Q: What does r2SCAN meta-GGA give for MgTiNi2Bi2 (R3m)?
A: The density is 8.83 g/cm³ and the cohesive energy is 3.68 eV/atom.

Q: What does linear response in r2SCAN give for Zr2MoTc3 (P63/mmc) (spin-orbit: if heavy)?
A: The electron-phonon coupling λ is 1.69.